Calculated properties

With r²SCAN+rVV10, we obtain for the band of the O-H stretch of hydrogen-bonded OH bonded to Si (the higher in wavenumber of 2 such; one mode per cell) at the reacting site before the step O-H* + SiMe3(NMe2) → O-SiMe2(NMe2)* + CH4 on amorphous SiO2 with 4.1 OH per nm² (1.5 nm² cell) (remark: such values missed their lab check in r2SCAN+rVV10; one small patch, and a learned potential made the glass; rough for a hydrogen-bonded group) an anharmonic wavenumber (Morse estimate) of 3388 cm-1.
With r²SCAN+rVV10, we obtain for the band of the symmetric N-H stretch of hydrogen-bonded NH2 bonded to Si (one mode per cell) at the reacting site after the step N-H* + HfCp(NMe2)3 → N-Hf(C5H5)(NMe2)2* + HNMe2 on β-Si3N4(0001) (NH2: 6.0 nm⁻², NH: 6.0 nm⁻²) (slab model with a cell area of 1.5 nm²) (remark: such values missed their lab check in r2SCAN+rVV10; the product may have lower forms; rough for a hydrogen-bonded group) an anharmonic wavenumber (Morse estimate) of 3271 cm-1.